First-principles data

Calculations on the (100) surface of RuRh2Pt in I-4m2 (3.8 Å film) with HSE03 (remark: doubtful: it includes the strain energy of another functional's geometry) yield a surface energy per unit area of 2.60 J/m². Calculations on the (010) surface of Sc2SbBi in Pbcm (7.2 Å film) with r2SCAN yield a surface energy per unit area of 0.86 J/m². Calculations on a (100) slab of ordered In<sub>0.8</sub>Al<sub>0.2</sub>P<sub>0.8</sub>As<sub>0.2</sub> in I-4m2 (slab thickness = 6.2 Å) with PBEsol yield a surface energy per unit area of 0.76 J/m². Calculations on a (110) slab of K<sub>3</sub>Sb<sub>2</sub> in C2/c (slab thickness = 12.9 Å) with r2SCAN+rVV10 yield a surface energy per unit area of 0.30 J/m².